Simulation summary

C54 TiSi2 (Fddd) was studied in optB88-vdW, where its near-Fermi-level density of states (DOS, window half-width ≈ 0.2 eV) equals 0.376 states/eV per atom.
TiTaW2 (Cmm2) was studied in PBE, where its near-Fermi-level density of states (DOS, window half-width ≈ 0.2 eV) equals 1.107 states/eV per atom and its mean magnitude of the group velocity on the Fermi surface equals 3.689 10⁵ m/s.
trigonal Ti-Cu-Al compound TiCuAl (P3m1, #156) (in the unit cell of NiCuAl) was studied in LDA, where its near-Fermi-level density of states (DOS, window half-width ≈ 0.2 eV) equals 0.494 states/eV per atom and its mean magnitude of the group velocity on the Fermi surface equals 2.445 10⁵ m/s.
β′-AgMg (biaxial ε∥ = +0.8%, (110) plane) was studied in PBEsol, where its near-Fermi-level density of states (DOS, window half-width ≈ 0.2 eV) equals 0.281 states/eV per atom, its mean magnitude of the group velocity on the Fermi surface equals 12.69 10⁵ m/s, its Drude ħω_p (rms average over x, y and z) equals 8.484 eV, its orientation-averaged ρλ product equals 9.148 10⁻¹⁶ Ω m² and its mean biaxial stress (tension positive) equals 1.124 GPa.
AlB2-type scandium diboride was studied in LDA (VWN), where its near-Fermi-level density of states (DOS, window half-width ≈ 0.2 eV) equals 0.310 states/eV per atom and its mean magnitude of the group velocity on the Fermi surface equals 5.982 10⁵ m/s.
orthorhombic strontium monosilicide (Cmcm, #63) was studied in PBE+D3(BJ), where its near-Fermi-level density of states (DOS, window half-width ≈ 0.2 eV) equals 0.375 states/eV per atom and its mean magnitude of the group velocity on the Fermi surface equals 3.563 10⁵ m/s.
tetragonal Ta-Rh-Co-Al compound TaRhCoAl (P4mm, #99) was studied in PBE, where its near-Fermi-level density of states (DOS, window half-width ≈ 0.2 eV) equals 0.667 states/eV per atom, its mean magnitude of the group velocity on the Fermi surface equals 4.078 10⁵ m/s, its Drude ħω_p (rms average over x, y and z) equals 5.154 eV, its free-carrier plasma energy in the ab plane equals 5.055 eV, its c-axis Drude plasma frequency equals 5.348 eV and its orientation-averaged ρλ product equals 9.266 10⁻¹⁶ Ω m².
Within PBEsol, orthorhombic Ca-Pd-Ag compound Ca2Pd2Ag (Immm, #71) is found to have a near-Fermi-level density of states (DOS, window half-width ≈ 0.2 eV) of 0.330 states/eV per atom, a modulus of rigidity (Hill average) of 26.12 GPa, an aggregate Young's modulus Y (VRH) of 69.97 GPa, a Hill-averaged Poisson ratio of 0.339, a polycrystalline longitudinal elastic wave velocity vl of 4.140 km s⁻¹ and a transverse wave speed cT in a polycrystalline solid of 2.042 km s⁻¹.